DFT results

## CsRbTe [No. 129]
PBEsol+D3(BJ)-ATM results
formation enthalpy: -1.02 eV per atom

## ZnWO4 [I41/a]
N12 results
formation enthalpy: -1.79 eV per atom
expt.: ZnWO4 (P2/c): formation enthalpy -293 kcal/mol (298 K)

## ordered Sn$_{0.5}$Ge$_{0.25}$Si$_{0.25}$O$_2$ [No. 65]
GGA-PBEsol results
electron effective mass m*: 0.23 m_0

## BaO [P63mc], on the lattice of PbO
vdW-DF2 results
softest optical mode frequency at q = 0 (negative if unstable): 21.18 cm-1

## CsTcF$_6$ [No. 225]
AM05 results
remark: without LO-TO splitting
maximum zone-center phonon frequency (no LO-TO splitting): 652 cm-1

## KBa2BiO5 [Immm]
r2SCAN+rVV10 results
theoretical min. direct gap: 2.073 eV

## L12 ZrRh3 [Pm-3m]
r²SCAN results
remark: without LO-TO splitting
maximum zone-center phonon frequency (no LO-TO splitting): 211 cm-1

## ordered NaTa$_{0.5}$Nb$_{0.5}$O$_3$ [No. 44]
HSE results
formation enthalpy: -2.64 eV per atom